Calculated properties

(001) tetragonal Nb2Mo surface (I4/mmm), film 14.6 angstroms in thickness / WC (remark: doubtful: it includes the strain energy of another functional's geometry) / surface energy γ 2.8 J/m2
(001) filled beta-Mn-type Mo3Pd2N surface, film 5.1 angstroms in thickness / PET-MAD-S 1.6 (machine-learned potential) / surface energy γ 2.8 J/m2